r2SCAN gives tetragonal CaZn2GaAl(1 0 0) in No. 119 (10.1 Å thick) an E_surf of 1.07 J/m².
SevenNet-0 (machine-learned potential) gives cubic MgHfNiCu(1 1 0) in No. 216 (8.8 Å thick) an E_surf of 1.25 J/m².
r²SCAN+D3(BJ) predicts that the (100) surface of Zr6AuAg in I4/mmm (11.2 Å film) (remark: doubtful: it includes the strain energy of another functional's geometry) has an E_surf of 2.00 J/m².
HSE06 predicts that monoclinic IrNi3B2(1 0 0) in No. 12 (11.3 Å thick) (remark: doubtful: it includes the strain energy of another functional's geometry) has an E_surf of 2.00 J/m².
HSE06 gives the (1 1 0) face of tetragonal CaMoO4 (calcium molybdate) in No. 141 (5.2 Å thick) an E_surf of 0.47 J/m².
PET-MAD-S 1.6 (machine-learned potential) predicts that tetragonal SrPbSe2(1 1 0) in No. 123 (15.4 Å thick) has an E_surf of 0.34 J/m².
r²SCAN+SOC gives the (010) surface of Pb3SnS4 in C2/m (8.3 Å film) (remark: doubtful: it includes the strain energy of another functional's geometry) an E_surf of 0.19 J/m².
HSE06 gives tetragonal ZrCu2Si2(1 0 0) in No. 139 (7.4 Å thick) (remark: doubtful: it includes the strain energy of another functional's geometry) an E_surf of 1.94 J/m².
r2SCAN predicts that the (10-11) face of rhombohedral CaTiO3 (calcium titanate) in No. 148 (17.4 Å thick) has an E_surf of 1.07 J/m².
MACE-MPA-0 (machine-learned potential) gives monoclinic Ti3CuAl2(0 0 1) in No. 10 (20.5 Å thick) an E_surf of 1.58 J/m².
LDA gives the (11-20) surface of Bi2Sb2Te3 in R-3m (4.4 Å film) (remark: doubtful: it includes the strain energy of another functional's geometry) an E_surf of 0.38 J/m².
EAM (force field) predicts that the (100) surface of PdAu in Pmma (9.3 Å film) has an E_surf of 1.20 J/m².
r2SCAN gives cubic Ta2WMn(1 1 0) in No. 225 (11.1 Å thick) (remark: doubtful) an E_surf of 2.67 J/m².
HSEsol+SOC predicts that tetragonal YTaGe(1 0 0) in No. 129 (8.0 Å thick) (remark: doubtful: it includes the strain energy of another functional's geometry) has an E_surf of 2.01 J/m².
HSE06 gives tetragonal La2AgSn2(1 0 0) in No. 127 (15.2 Å thick) (remark: doubtful: it includes the strain energy of another functional's geometry) an E_surf of 0.94 J/m².
SevenNet-0+D3(BJ) (machine-learned potential) predicts that monoclinic Cs2BaCd2Se4(0 1 0) in No. 12 (8.9 Å thick) has an E_surf of 0.47 J/m².